Computed values

Within r2SCAN, Al7 S10 (R32) is found to have a number of electrons in occupied 3p states per Al atom of 1.6, a number of electrons in occupied 3p states per S atom of 4.7 and a band center ε_3p − E_VBM of occupied S states of -2.78 eV.

Within r2SCAN, LaVN3 (P1) is found to have a number of electrons in occupied 2p states per N atom of 3.9 and a band center ε_2p − E_VBM of occupied N states of -3.32 eV.

Hf1 Hg2 I6 K2 (C2/m) was studied in r2SCAN+rVV10, where its number of electrons in occupied 3p states per K atom equals 6.0, its band center ε_3p − E_VBM of occupied K states equals -13.85 eV, its number of electrons in occupied 5d states per Hg atom equals 10, its band center ε_5d − E_VBM of occupied Hg states equals -4.92 eV, its number of electrons in occupied 5d states per Hf atom equals 2.6 and its number of electrons in occupied 5p states per I atom equals 5.4.

C6H3ClN2O4 (P21/c) was studied in r2SCAN+rVV10, where its number of electrons in occupied 2p states per C atom equals 2.7, its band center ε_2p − E_VBM of occupied C states equals -4.76 eV, its number of electrons in occupied 1s states per H atom equals 0.7, its band center ε_1s − E_VBM of occupied H states equals -5.55 eV, its number of electrons in occupied 2p states per O atom equals 4.3 and its band center ε_2p − E_VBM of occupied O states equals -3.40 eV.

C19H13BF2N2O2 (Cc) was studied in r2SCAN+rVV10, where its number of electrons in occupied 2p states per O atom equals 4.4, its band center ε_2p − E_VBM of occupied O states equals -5.12 eV, its number of electrons in occupied 2p states per N atom equals 3.3, its band center ε_2p − E_VBM of occupied N states equals -5.74 eV, its number of electrons in occupied 2p states per F atom equals 5.5 and its band center ε_2p − E_VBM of occupied F states equals -4.91 eV.

Cl6 Pu2 Tl1 (C2/m) was studied in r2SCAN+U, where its number of electrons in occupied 6s states per Tl atom equals 2.0, its band center ε_6s − E_VBM of occupied Tl states equals -6.16 eV, its number of electrons in occupied 6p states per Tl atom equals 0.5, its number of electrons in occupied 6d states per Pu atom equals 1.1, its band center ε_6d − E_VBM of occupied Pu states equals -5.49 eV and its number of electrons in occupied 5f states per Pu atom equals 5.6.

Ge6 Rh4 Y1 (I-42m) was studied in r2SCAN, where its number of electrons in occupied 4p states per Ge atom equals 2.6 and its barycentre of the filled part of the Ge 4p band referenced to the Fermi energy equals -3.95 eV.

Zr2CrZn (P4/mmm) was studied in r2SCAN, where its number of electrons in occupied 4d states per Zr atom equals 3.3, its barycentre of the filled part of the Zr 4d band referenced to the Fermi energy equals -1.85 eV, its number of electrons in occupied 3d states per Cr atom equals 5.0, its barycentre of the filled part of the Cr 3d band referenced to the Fermi energy equals -2.04 eV, its number of electrons in occupied 3d states per Zn atom equals 9.9 and its barycentre of the filled part of the Zn 3d band referenced to the Fermi energy equals -7.31 eV.

Within r2SCAN, Cu1 Ga1 S4 Zn2 (I-42m) is found to have a number of electrons in occupied 3d states per Cu atom of 9.8, a band center ε_3d − E_VBM of occupied Cu states of -1.31 eV, a number of electrons in occupied 3d states per Zn atom of 10, a band center ε_3d − E_VBM of occupied Zn states of -7.02 eV, a number of electrons in occupied 4s states per Ga atom of 1.0 and a band center ε_4s − E_VBM of occupied Ga states of -8.69 eV.

Within r2SCAN, Y2Ru2CP2 (C2/m) is found to have a number of electrons in occupied 4d states per Y atom of 2.1, a number of electrons in occupied 4d states per Ru atom of 7.2, a barycentre of the filled part of the Ru 4d band referenced to the Fermi energy of -3.76 eV, a number of electrons in occupied 2p states per C atom of 3.1, a barycentre of the filled part of the C 2p band referenced to the Fermi energy of -4.81 eV and a number of electrons in occupied 3p states per P atom of 3.6.

CaMgVF6 (P-31c) was studied in r2SCAN+U, where its number of electrons in occupied 3d states per V atom equals 3.4, its band center ε_3d − E_VBM of occupied V states equals -0.75 eV, its number of electrons in occupied 2p states per F atom equals 5.8 and its band center ε_2p − E_VBM of occupied F states equals -6.25 eV.

Au1 Hf1 Si1 (Cmcm) was studied in r2SCAN, where its number of electrons in occupied 5d states per Hf atom equals 3.3, its barycentre of the filled part of the Hf 5d band referenced to the Fermi energy equals -3.20 eV, its number of electrons in occupied 5d states per Au atom equals 9.6, its barycentre of the filled part of the Au 5d band referenced to the Fermi energy equals -5.36 eV, its number of electrons in occupied 3p states per Si atom equals 2.9 and its barycentre of the filled part of the Si 3p band referenced to the Fermi energy equals -4.90 eV.